First-principles data

In substituting for Ge (3-fold site) in Hf2Ge3SiN8 (Cm, No. 8) (1 in 6) was studied in BLYP (remark: doubtful: the moment doesn't fit the electron count, so bands are partly filled on this k-mesh), where its net spin magnetic moment per cell equals 0.875 Bohr magnetons and its largest local magnetic moment (spin contribution) equals 0.093 Bohr magnetons.